At the rev-vdW-DF2 level, CH₃ adsorbed on (110)-oriented, Al/Ni-terminated NiAl after prior adsorption of 3.2 CH₂CHCH₂ per nm² (0.94 nm² cell) shows a shortest C–Al bond length between adsorbate and surface of 2.19 angstrom, a shortest C–Ni bond length between adsorbate and surface of 2.27 angstrom and a d(C–H) in the adsorbate of 1.11 angstrom.
At the rev-vdW-DF2 level, Al(CH3)3I adsorbed on Al/Cu-terminated η2-CuAl(001) (axes b < c < a) shows a shortest C–Al bond length between adsorbate and surface of 2.08 angstrom, a shortest I–Al bond length between adsorbate and surface of 2.87 angstrom, a r_max(Al–C), adsorbate-internal bonds of 2.23 angstrom and a d(Al–I) in the adsorbate of 2.71 angstrom.
According to rev-vdW-DF2, CHCHCHC on the Al/Cu-terminated (101) facet of the θ phase of CuAl₂ has a shortest C–Al bond length between adsorbate and surface of 1.94 angstrom, a shortest C–Cu bond length between adsorbate and surface of 2.16 angstrom, a largest C-C bond length inside the adsorbate of 1.43 angstrom and a r_max(C–H), adsorbate-internal bonds of 1.10 angstrom.
According to rev-vdW-DF2, CH on Al/Co-terminated CoAl(110) at an initial Al adatom coverage of 14.3 × 10¹⁴ cm⁻² (0.91 nm² cell) (remark: the surface itself rearranges) has a shortest C–Al bond length between adsorbate and surface of 1.98 angstrom and a d(C–H) in the adsorbate of 1.11 angstrom.